First-principles data

## monoclinic Li2ThS3 in C2/m, No. 12
r²SCAN results
principal EFG component Vzz at the Th site: 8.20 ×10²¹ V/m²
electric field gradient asymmetry η at the thorium nucleus: 0.11
Th NQCC (absolute value): 616 MHz
max. NQR freq. (Th): 184 MHz

## AgC2S2O6F6 in P-1
r2SCAN+rVV10 results
VB effective density of states at 300 K: 3.2e+20 cm⁻³
splitting between the top valence band and the next same-spin band: 0.01 eV